- V_Si near the nitrided SiO₂/4H-SiC interface on the polar faces, 3.2 Å into the 4H-SiC from interface 1, the Si face, (0001), of 4H-SiC against nitrided SiO2, at a site bonded to 4 C: r²SCAN (remark: one site in one model; a metastable level in HSE06; the defect moves or rebonds away from this site; a broken-symmetry spin state; the same calculation in HSE06 missed its lab check) trap energy ET − EV for the 0/-1 transition, with EV of 4H-SiC 1.26 eV